Simulation summary

optB88-vdW//r2SCAN+rVV10 run on wurtzite CoO(0001) with 5.7 bridging OH per nm² (a model of cobalt's native oxide), full inhibitor layer of aniline (bound by aniline + OH* → C6H6N* + H2O), 1.40 nm² cell, 3.6 molecules per nm² (remark: r2SCAN+rVV10 missed its lab check on layers' densities and losses; the layer with a gap isn't in its best packing; this method nearly closes the oxide's gap) finished: ΔE for re-adding the most weakly bound molecule to the layer = -0.31 eV
ωB97M-V//r2SCAN+rVV10 run on SiOCH, modeled as methylated amorphous SiO₂ with 2.8 Si-CH₃ and 1.4 OH per nm², full inhibitor layer of phenol (bound by phenol → C6H5O* + H*, opening a bond of the surface), 1.45 nm² surface unit cell, packing density 3.4 molecules/nm² (remark: r2SCAN+rVV10 missed its lab check on layers' densities and losses; one patch of a glass that a learned potential made; the layer with a gap isn't in its best packing; the slab may have a lower form; this layer may not form) finished: ΔE for re-adding the most weakly bound molecule to the layer = -2.01 eV